Computed values

Task: estimate the r²SCAN ΔSCF on r²SCAN+rVV10 geometries result for a C atom (in CHF2; bonded to H and 2 F, and to C of the surface) of reacted CF2 (turned into CHF2 (with H from the slab, on C)) on α-cristobalite SiO₂(101) with OSiMe3 and OH coverages of 2.4 and 2.4 nm⁻² (coverage 0.61 × 10¹⁴ cm⁻²) (remark: its lab check passed, but had no case like this; one of several forms of this termination; other products may be lower).
Answer: BE(C 1s) relative to E_vac of the surface prior to adsorption (single-line experimental calibration) 294.91 eV